When N on O's site near the interface of amorphous HfO2 on amorphous InGaZn4O7 (0.2 Å into the amorphous InGaZn4O7 from interface 2, at a site bonded to 2 Hf + 1 Zn) is calculated with r2SCAN (remark: one site in one model; a metastable level in HSE06; the glass itself may hold the carrier; the same calculation in HSE06 missed its lab check), the E(+2/+1) − E_V, with E_V of amorphous InGaZn4O7 is 1.21 eV.
We ran TASK on carbon on the oxygen site with added hydrogen near the interface of a-Al2O3 on a-InGaZn4O7 (0.3 Å into the amorphous Al2O3 from interface 1) (remark: one site in one model; a metastable level in HSE06; includes a wider rearrangement of the stack; the same calculation in HSE06 missed its lab check) and found that its E(+4/+3) − E_V, with E_V of amorphous InGaZn4O7 is 0.11 eV and its E(+3/+2) − E_V, with E_V of amorphous InGaZn4O7 is 2.11 eV.